Computed values

With PBEsol, we obtain for triclinic Co1 Cu5 Pt4 (100) (P$\bar{1}$, triclinic) (8.5-Å-thick slab) a density of states within about 0.2 eV of the Fermi level of 0.912 states/eV per atom, a spin polarisation near the Fermi level of -44.51 % and a largest spin moment on one atom of 1.968 μB.